Simulation summary

Task: estimate the scalar-relativistic r2SCAN result for a single gas-phase pair of neutral Cl and Ag atoms (best candidate found for the electronic ground state).
Answer: energy of the highest occupied orbital at an internuclear distance of 1.2 Å -6.73 eV, energy of the highest occupied orbital at an internuclear distance of 1.3 Å -6.61 eV, energy of the highest occupied orbital at an internuclear distance of 1.4 Å -6.55 eV, energy of the highest occupied orbital at an internuclear distance of 1.5 Å -6.53 eV, energy of the highest occupied orbital at an internuclear distance of 1.6 Å -6.53 eV and energy of the highest occupied orbital at an internuclear distance of 1.8 Å -6.57 eV

Q: What does PBEsol ΔSCF on r2SCAN+rVV10 geometries give for an O atom (in H5HfO3Si; bonded to Si and Hf) of the adsorbed product of the step Hf-O-H* + SiH3(NiPr2) → Hf-O-SiH3* + HNiPr2 (earlier: HfCl4 binds at O-H and loses Cl as HCl, then H2O replaces the grafted group's Cl with OH, releasing HCl (three times)) on α-cristobalite SiO2(101) slab with single (Q3) silanols at a coverage of 4.9 nm⁻² (adsorption density 0.61 nm⁻²) (remark: not checked against measurements; the product may have lower forms)?
A: The EB(O 1s) − EB(O 1s of O bonded to 2 H in gas-phase H2O) is -2.69 eV.

Task: estimate the PBE0-D3(BJ)//ωB97X-D3(BJ) result for gaseous VMe4 (name: tetramethylvanadium) (remark: not checked against measurements).
Answer: vertical ionisation energy (VIE) 7.34 eV, ionization energy (adiabatic) 7.11 eV, VEA 1.08 eV, adiabatic electron affinity (EA_a) 1.52 eV and vertical detachment energy of the anion 1.86 eV

Q: What does LAK + Boltzmann transport with a constant mean free path give for cubic lanthanum dihydride (r2SCAN-relaxed structure) (remark: not checked against measurements)?
A: The orbital MR (B ⊥ I, Bλ = 100 T nm, three-axis average) is 0.11 %, the orbital MR (B ⊥ I, Bλ = 1000 T nm, three-axis average) is 8.6 %, the longitudinal orbital MR ratio [ρ(B) − ρ(0)]/ρ(0) at Bℓ = 100 T nm, three-axis mean is 0.033 % and the longitudinal orbital MR ratio [ρ(B) − ρ(0)]/ρ(0) at Bℓ = 1000 T nm, three-axis mean is 2.4 %.

Task: estimate the r2SCAN+rVV10 result for Ru(EtCp)2 adsorbed on bare TiN(100) (undissociated, 0.86 molecules/nm²) (remark: this method missed its lab check).
Answer: binding energy to the surface (negative if bound) -1.08 eV

Q: What does scalar-relativistic r2SCAN give for a single gas-phase pair of neutral Na and Os atoms (for the lowest-energy unrestricted determinant found)?
A: The ⟨S²⟩ value at R = 1.2 Å is 0.76, the ⟨S²⟩ value at R = 1.3 Å is 0.76, the ⟨S²⟩ value at R = 1.4 Å is 0.77, the ⟨S²⟩ value at R = 1.5 Å is 0.78, the ⟨S²⟩ value at R = 1.6 Å is 0.81 and the ⟨S²⟩ value at R = 1.8 Å is 3.83.

Task: estimate the DFT (r2SCAN) result for C on N's site in wurtzite AlN (P63mc) (net spin 1 μB at charge +4 and 0 μB at charge +3) (remark: it has rearranged away from the named sites; one charge is never the lowest (negative U); the spin is unsure; a lower electronic state was found; an unsure charge correction; one charge would lose its carrier to a band; such energies were too low in their lab check).
Answer: Eem for electron capture at q = +4 (vertical, if radiative) 3.82 eV and vertical absorption energy for exciting a valence band electron to the defect at charge +4 1.08 eV

Task: estimate the PBEsol on r2SCAN+rVV10 geometries result for a polar o-phase (Pca21) Hf0.5Zr0.5O2 (001) film with 8 layers of metal ions and vacuum on both sides (polar axis: c, ordering: alternate Hf/Zr planes, supercell: 1×2, O²⁻ transferred from negative to positive face: 1 per 53 Å²) (remark: not checked against measurements; rough, as the bare film leaves this phase).
Answer: (E − E_bare)/N for N charge pairs placed on the film's surfaces 1.522 eV

Task: estimate the rev-vdW-DF2 + harmonic transition-state theory result for carbon diffusion from below toward the Ru(0001) surface (1.7 C atoms/nm², from the most stable subsurface site within 2.15 Å of the surface to the most stable surface site).
Answer: common logarithm of the first-order rate constant (s⁻¹) at 200 °C 8.3, common logarithm of the first-order rate constant (s⁻¹) at 300 °C 9.1 and common logarithm of the first-order rate constant (s⁻¹) at 400 °C 9.7

Q: What does r2SCAN+rVV10//rev-vdW-DF2 give for cyclo[CH2CHCHCHCHCH] adsorbed on the mixed Ru/Si-terminated (110) surface of CsCl-type RuSi (remark: the same calculation in rev-vdW-DF2 missed its lab check)?
A: The formation energy ΔEf with respect to gaseous CH4 and H2 is 6.18 eV.

Task: estimate the ωB97X-D3(BJ) result for the prereaction complex for WCl5(g) + SiF(OSiH3)3(g) → WCl4F(g) + SiCl(OSiH3)3(g) (doublet; second reactant: a molecular model of a fluoride; surface modeled: silica).
Answer: separation of the silicon and chlorine atoms between which the reaction forms a bond 3.34 Å and MBO of the Si–Cl bond that forms in the reaction 0.05

Q: What does r2SCAN+rVV10 give for the reaction OH(surface) + HF(g) → F(surface) + H2O(g) on β-Si3N4(0001) carrying OH at 6.0 per nm² and NH at 6.0 per nm², with 0.7 OH per nm² converted to F (1.50 nm² surface cell) (remark: not checked against measurements; the starting surface has a lower form)?
A: The coverage-averaged reaction energy, 0 → this coverage is -0.35 eV.

Q: What does rev-vdW-DF2 give for Br substituting for one Zr atom at a depth of 4.3 Å in Si-terminated ZrSi2(021) (axes c < a < b, Br relaxes off the site) (remark: metastable, as a structure with a displaced host atom lies lower)?
A: The height h of Br above the top atoms of the bare surface is -4.61 Å, the Br displacement from the ideal lattice site is 1.01 Å, the r(Br–nearest Si) is 2.55 Å, the Br Bader charge is -0.63 e and the largest host-lattice atomic displacement u_max is 0.64 Å.

Task: estimate the LAK on r2SCAN geometries result for an O atom (neighbours Ga at 1.87 Å (which has 4 O), Zn at 1.93 Å (3 O), Zn at 2.00 Å (3 O), Zn at 2.11 Å (4 O); 2.87 Å from the defect) at an O vacancy (charge +1; the missing O was bonded to 4 Zn; nearest metals Zn at 1.8 Å, Zn at 2.1 Å, Zn at 2.3 Å, Zn at 2.5 Å and Zn at 3.4 Å) in gallium zinc oxide (amorphous, 1 Ga per 5 Zn) (remark: a learned potential made the glass; this form is never the stable one in HSE06).
Answer: s-orbital spin population in the atom's PAW sphere 0.008 electrons and on-site p spin magnetisation within the PAW radius 0.055 electrons

Task: estimate the DFT (PBEsol) result for a (111)-oriented SrTiO3/CaZrO3 perovskite superlattice (3 and 1 cation planes in turn, stress-free, space group R3, pseudocubic axes a ≤ b ≤ c) (remark: the same calculation in PBEsol on the r2SCAN+rVV10 structure missed its lab check).
Answer: clamped-ion permittivity ε∞,a 5.58, ε∞ along b 5.58 and clamped-ion dielectric constant in the c direction 5.60

Q: What does harmonic transition-state theory on r2SCAN+rVV10//rev-vdW-DF2 give for the formation of SiH3SiH2* and H* from Si2H6* on the Ni/Si-terminated NiSi(111) slab at an initial coverage of 2.6 Si* per nm² (surface cell area 1.16 nm²) (remark: the same calculation in rev-vdW-DF2 missed its lab check on clean surfaces' barriers)?
A: The log10 k_fwd (s⁻¹) at 200 °C is 9.3, the log10 k_fwd (s⁻¹) at 300 °C is 9.7, the log10 k_fwd (s⁻¹) at 400 °C is 9.9, the common logarithm of the rate constant of the back reaction in s⁻¹ per site, at 300 °C and unit coverages is 2.2 and the log10 of the reaction probability per gas-surface collision at 300 °C is -2.4.